Computed values

DD-r²SCAN + one-dimensional multiphonon theory with HSE06 coupling run on beta-Si3N4 (space group P63/m), Sb on N's site, on the N site with 3 Si neighbours at a mean 1.74 Å, net spin 0 μB at charge -2 and 1 μB at charge -3 (remark: it has rearranged away from the named sites; one charge is never the lowest (negative U); the repulsion is overstated; depends on where the coupling is taken; such values missed their lab check badly, and real capture can be far faster) finished: direct multiphonon capture cross-section at 300 K (electron capture at charge -2) = 3.1e-19 cm²
PBE0-D3(BJ)/SMD//B3LYP-D4 run on the aqueous cleavage of the Si-O bond of SiF3-OGe(OH)3 (a cluster model of SiGe's oxide) by H3PO4, 3 further explicit waters, etchant at 1 mol/L, associative path (remark: this method missed its lab check; in ωB97M-V/SMD it lies below a neighboring minimum, so is no barrier from that side) finished: Gibbs energy of the first transition state relative to the separated reactants (Si-O forms, 25 °C) = 14.2 kJ/mol, Gibbs energy of the fourth transition state relative to the separated reactants (H transfer, 25 °C) = 29.0 kJ/mol
DD-PBE0 run on interstitial chlorine in amorphous InGaZnO4 quenched at 3 K/ps, at a site where it rests at charge -1 as a chloride ion, with Cl bonded to In at 2.64 Å, Ga at 2.65 Å, Fermi level at the conduction band minimum, against ½Cl2 (remark: a learned potential made the glass; not checked against measurements; one site in one model) finished: formation energy (charge -1) = -1.37 eV
LC-ωPBE-D3(BJ)/SMD//B3LYP-D4 run on hydrolytic cleavage of the silicon–carbon bond of the low-k organosilicate model compound Si(OSiH3)2(OH)-CH3 by H3O⁺ in aqueous acid, 3 further explicit waters, etchant at 1 mol/L, an alternative to the lowest path found, direct path with no adduct (remark: this method missed its lab check; rough, as a constrained structure stands in for a saddle; probably too high, as the hydronium must stay beside the bond) finished: Gibbs energy barrier at 25 °C (largest rise from the reactants or any minimum reached first) = 194.7 kJ/mol
r²SCAN run on α-aluminum oxide (space group R-3c), oxygen vacancy neighboring an oxygen vacancy, charge 0 (remark: such values missed their lab check) finished: initial-state O 1s binding-energy shift from the perfect crystal (mean over 2 atoms 2.3 Å from the defect's centre) = 0.10 eV, initial-state O 1s binding-energy shift from the perfect crystal (mean over 2 atoms 2.5 Å from the defect's centre) = 0.01 eV, initial-state O 1s binding-energy shift from the perfect crystal (mean over 2 atoms 2.9 Å from the defect's centre) = 0.04 eV, initial-state O 1s binding-energy shift from the perfect crystal (mean over 2 atoms 3.4 Å from the defect's centre) = 0.05 eV, initial-state O 1s binding-energy shift from the perfect crystal (mean over 2 atoms 3.8 Å from the defect's centre) = 0.10 eV, initial-state O 1s binding-energy shift from the perfect crystal (mean over 2 atoms 5.0 Å from the defect's centre) = -0.06 eV
B2GP-PLYP-D3(BJ)//ωB97X-D3(BJ) run on gas-phase electron-impact dissociative ionization TiH2Cl + e⁻ → TiH2⁺ (rearranged) + Cl + 2e⁻ (remark: not checked against measurements) finished: thermochemical threshold energy at 0 K = 11.53 eV
r²SCAN+rVV10 run on Sn ad-cluster of 4 atoms on Cu(111), lowest flat-lying form finished: shortest Sn-Sn distance within the cluster = 3.03 Å, shortest distance to a surface Cu atom = 2.57 Å, net Bader charge on the cluster = 0.73 e, net Hirshfeld spin moment on the cluster = 0.0 μB, adhesion energy against the free cluster frozen in this shape (positive if bound) = 7.26 eV
r²SCAN + T-matrix and Boltzmann transport run on 4H-SiC (space group P63mc), Ba on Si's site, 4H polytype, quasi-cubic (k) Si site, charge -2, no free-carrier scattering, 1e20 defects/cm³ (remark: this method missed its lab check on dopants that give free carriers; the defect's scattering is probably a little low) finished: mean phonon-defect scattering rate from the force-constant change alone (2 THz) = 0.69 ns⁻¹, mean phonon-defect scattering rate from the force-constant change alone (3 THz) = 4.0 ns⁻¹, mean phonon-defect scattering rate from the force-constant change alone (4 THz) = 23 ns⁻¹, mean phonon-defect scattering rate from the force-constant change alone (6 THz) = 330 ns⁻¹, mean phonon-defect scattering rate from the force-constant change alone (8 THz) = 160 ns⁻¹, mean phonon-defect scattering rate from the force-constant change alone (12 THz) = 97 ns⁻¹
TASK run on hexagonal Ni3SrGe2 (space group P6_3/mmc) (remark: not checked against measurements) finished: ballistic conductance per area (across the (0001) plane) = 0.124 ×10¹⁵ S/m², ballistic conductance per area (across the (10-10) plane) = 0.717 ×10¹⁵ S/m², ballistic conductance per area (across the (11-20) plane) = 0.698 ×10¹⁵ S/m², ballistic conductance per area (across the (10-11) plane) = 0.698 ×10¹⁵ S/m², ballistic conductance per area (mean over all planes) = 0.565 ×10¹⁵ S/m²
transition-state theory on PBE0-D3(BJ) run on gas-phase reaction SeH(tBu) → SeH2 + Me2C=CH2 (remark: not checked against measurements) finished: log10 of the high-pressure rate constant in s⁻¹ (200 °C) = -9.0, log10 of the high-pressure rate constant in s⁻¹ (300 °C) = -5.0, log10 of the high-pressure rate constant in s⁻¹ (400 °C) = -2.1
scalar-relativistic LDA run on isolated neutral Li–B atom pair, lowest electronic state found, relative to the separate atoms (remark: not checked against measurements) finished: interaction energy (1.2 Å apart) = 2.954 eV, interaction energy (1.3 Å apart) = 1.532 eV, interaction energy (1.4 Å apart) = 0.493 eV, interaction energy (1.5 Å apart) = -0.235 eV, interaction energy (1.6 Å apart) = -0.722 eV, interaction energy (1.8 Å apart) = -1.327 eV
r²SCAN+rVV10 on rev-vdW-DF2 geometries run on bare anatase TiO2(101) slab, ordered monolayer of the phosphonic acid C2H7O3P (R-PO(OH)2 → RPO3H* + H*, R = ethyl, H* on a surface anion) (remark: this kind of calculation missed its lab check; at one density or more, protons moved, so the layer isn't quite the equation's product) finished: packing density with the lowest energy per molecule (out of 2.58, 3.45 and 5.17) = 2.58 molecules/nm²
PBE0-D3(BJ)/SMD//B3LYP-D4 run on aqueous Ga(OH)2(H2O)-PH2 + HF2⁻ reaction (Ga–P cleavage, GaP cluster model), 3 further explicit waters, etchant at 1 mol/L, a path on which the metal first binds the new group (remark: this method missed its lab check; the metal has fewer neighbors than in many solids, so may react far more easily than its film; the metal may hold too few waters; ωB97M-V's barriers on metals are below measured ones) finished: Gibbs energy barrier at 25 °C (largest rise from the reactants or any minimum reached first, even off the path) = 66.9 kJ/mol, log10 of the Eyring rate per bond in s⁻¹ (25 °C, 1 mol/L of etchant) = 1.1
rev-vdW-DF2 run on a 3-atom Ru cluster on monolayer WS2, lowest form found, unreacted with the surface (remark: the same calculation in r2SCAN+rVV10 missed its lab check; rests on an intact structure that is metastable against reacting with the surface) finished: energy to detach one atom as an isolated adatom = 2.00 eV
r²SCAN with spin–orbit coupling + Boltzmann transport with a constant relaxation time run on cubic InPd (space group Pm-3m), r2SCAN structure (remark: the same calculation in r2SCAN missed its lab check on Hall coefficients for a constant mean free path) finished: ordinary weak-field Hall coefficient at 295 K (negative if electron-like) = 0.470 ×10⁻¹⁰ m³/C
rev-vdW-DF2 run on O-transfer step from adsorbed CHCHO to the Ir(111) surface, CHCHO* → C2H2* + O* (remark: not checked against measurements) finished: reaction energy (each species adsorbed separately) = -0.07 eV